otherwise clean Si(001)-2×1, with one P atom in the nearest like top site that isn't bonded to the site, reaction SiH3* → SiH2* + H* (decomposition of an adsorbed fragment; the group's H moves to a surface Si atom that is three or more bonds from its site, and its Si atom bonds to a surface Si atom that is two bonds from its site) at the two atoms of one dimer (Si-SiH3 and Si-H), 2.36 nm² cell; rev-vdW-DF2//r2SCAN+rVV10 (remark: not checked against measurements; a bare dimer is flat rather than buckled in some state); reaction energy ΔE: -0.34 eV; reaction energy to the product at the most stable site found: -0.74 eV
hydroxylated wurtzite ZnO(0001), with 5.6 bridging OH per nm², etch step *Zn + *OH + HF(g) → *Zn-F + H2O(g) (HF turning OH into H2O), simulation cell with a 1.08 nm² cross-section parallel to the surface; r2SCAN+rVV10 (remark: not checked against measurements; the polar slab has an unscreened field); overall reaction energy, separated reactants to separated products: -0.45 eV; lowest reaction energy found among the sites, separated reactants to separated products: -0.50 eV